Calculated properties

* zinc-blende BP in F-43m, Sb on B's site, neutral, 1e20 defects/cm³: HSE06 (partly with r2SCAN force constants) + T-matrix and Boltzmann transport (remark: the same calculation in r2SCAN missed its lab check; rough, as its electronic state depends on the k-points) lattice thermal conductivity at 300 K (free paths limited by boundaries to 20 nm) 26.7 W/(m K), lattice thermal conductivity at 300 K (free paths limited by boundaries to 100 nm) 57.8 W/(m K), lattice thermal conductivity at 300 K (free paths limited by boundaries to 1000 nm) 91.1 W/(m K)
* a-In-Ga-O (In:Ga = 3:1) containing an F_i defect, site occupied as fluoride at defect charge -1, F shared by two In cations 2.20 and 2.25 Å away, electron chemical potential at the CBM, ½F2 reference state: HISS (remark: a learned potential made the glass; not checked against measurements; one site in one model) formation energy (charge -1) -3.63 eV
* Mn (single atom) / free-standing pristine 1L 1H-MoSe2: RPBE on r2SCAN+rVV10 geometries (remark: the same calculation in r2SCAN+rVV10 missed its lab check) binding energy (at its deepest site, against the free atom, positive if bound) 0.17 eV, energy relative to the free atom (at the transition state for passing through) 0.34 eV
* dissociation of adsorbed MoCl2 into adsorbed MoCl and Cl on I-precovered Mo(110) (6.2 I atoms per nm²), slab area 1.12 × 10⁻¹⁴ cm² per cell: harmonic transition-state theory on r2SCAN+rVV10//rev-vdW-DF2 (remark: the same calculation in rev-vdW-DF2 missed its lab check on clean surfaces' barriers) log10 of the forward rate constant in s⁻¹ (200 °C) 8.5, log10 of the forward rate constant in s⁻¹ (300 °C) 9.2, log10 of the forward rate constant in s⁻¹ (400 °C) 9.7, log10 of the backward rate constant in s⁻¹ (300 °C, per site at unit coverages) 4.2